At the HSE06 level, Cs2ThCl8 (C2/m) shows a theoretical smallest direct band-gap energy E_g,dir of 4.40 eV, a theoretical band-gap energy (incl. SOC) of 4.39 eV and a theoretical spin-orbit-corrected direct band-gap energy of 4.39 eV.
According to HSE06, C5H4N2O7U (P2_1/c, #14) has a theoretical smallest direct band-gap energy E_g,dir of 4.24 eV, a theoretical band-gap energy (incl. SOC) of 4.02 eV and a theoretical spin-orbit-corrected direct band-gap energy of 4.02 eV.
According to HSE06, Ca2Nb2O7 (P2_1, #4) has a theoretical smallest direct band-gap energy E_g,dir of 4.61 eV and a theoretical band-gap energy (incl. SOC) of 4.60 eV. In the lab, Ca2Nb2O7 (phase not stated) shows a band gap of 4.3 eV (powder).
At the HSE06 level, CuO (P42/mmc) shows a theoretical smallest direct band-gap energy E_g,dir of 3.09 eV.